[r2SCAN] ordered Ga0.5Al0.5Sb (#122), (110) surface plane, thickness t = 13.0 Å: electron affinity = 4.00 eV
[r2SCAN] MgPdAu6 (#139), (100) surface plane, thickness t = 10.0 Å: theoretical band gap = 0.00 eV
[HSE06] BaIn4Ge2 (#136), (001) surface plane, thickness t = 6.7 Å: theoretical band gap = 0.00 eV
[r2SCAN+rVV10] GaAlBAs3 (#8): energy of formation = -0.26 eV/atom
[SevenNet-0 (machine-learned potential)] Pb4CdS3Se2 (#160): shear modulus (Hill average) = 17.44 GPa, Young's modulus (Hill average) = 46.92 GPa, elastic constant C11 = 67.97 GPa, elastic constant C12 = 42.72 GPa, elastic constant C13 = 40.39 GPa, elastic constant C33 = 71.87 GPa
[HISS+SOC] Fr2ScAgCl6 (Fm-3m), (110) surface, 7.3 Å film: ionization energy = 8.20 eV
[SOGGA] Pd5SnTe2, neutral Pd-on-Sn antisite in a sheet, 32-atom cell: density of states within about 0.4 eV of the Fermi level = 0.578 states/eV per atom
[HSE06] NbCuAl (#107), (100) surface plane, thickness t = 4.3 Å (remark: doubtful: it includes the strain energy of another functional's geometry): surface energy = 2.15 J/m2